Simulation summary

crystal	system	functional	remark	result
a-InGaZnO₄ (cooling rate 270 K/ps)	O atom (bonded to 2 In and 1 Zn; 3.81 Å from the defect) at interstitial H (charge +1; as a hydroxyl; nearest metals In at 2.4 Å, In at 2.6 Å, Zn at 2.8 Å, Zn at 2.8 Å and Ga at 2.8 Å)	HSE06 on r2SCAN geometries	such values missed their lab check; a learned potential made the glass	quadrupole coupling C_Q of ¹⁷O 5.85 MHz
amorphous In-Ga-Zn oxide (In:Ga:Zn = 1:1:4)	O atom (bonded to 2 In and 2 Zn; 2.98 Å from the defect) at interstitial H (charge +1; as a hydroxyl; nearest metals Zn at 2.3 Å, Ga at 2.5 Å, Zn at 2.5 Å, In at 2.6 Å and Zn at 2.9 Å)	r2SCAN meta-GGA	such values missed their lab check; a learned potential made the glass; includes a lasting rearrangement of the glass; the sign means little, as η is near 1	quadrupole coupling C_Q of ¹⁷O -3.24 MHz; field-gradient asymmetry η 0.92
amorphous In-Ga-Zn-O (In:Ga:Zn = 1:1:2)	O atom (bonded to 2 In and 2 Zn; 3.79 Å from the defect) at interstitial H (charge -1; as a hydroxyl; nearest metals Zn at 2.4 Å, Zn at 2.5 Å, In at 2.7 Å, Zn at 2.8 Å and Zn at 3.3 Å)	r2SCAN meta-GGA	such values missed their lab check; a learned potential made the glass; metals trap two of the electrons, and in HSE06 such forms are almost never as stable as charge +1; includes a lasting rearrangement of the glass	quadrupole coupling C_Q of ¹⁷O 1.97 MHz; field-gradient asymmetry η 0.82